clean Cu(100), ordered monolayer of the phosphonic acid C11H25O3P (R-PO(OH)2 → RPO3H* + ½ H2, R = undecyl), 4.51 molecules per square nanometre, with 2 in the computational cell
functional: r²SCAN+rVV10 on rev-vdW-DF2 geometries
remark: not checked against measurements
monolayer formation energy per molecule from the uncoated substrate and the vapor (negative values favorable): -2.93 eV
bare-surface work function Φ0: 4.65 eV

bare (0001) surface of α-Al2O3, ordered monolayer of the carboxylic acid C7H6O2 (R-COOH → RCOO* + H*, R = phenyl, H* on a surface anion), 2.56 molecules per square nanometre, with 1 in the computational cell
functional: r²SCAN+rVV10 on rev-vdW-DF2 geometries
remark: not checked against measurements
monolayer formation energy per molecule from the uncoated substrate and the vapor (negative values favorable): -2.73 eV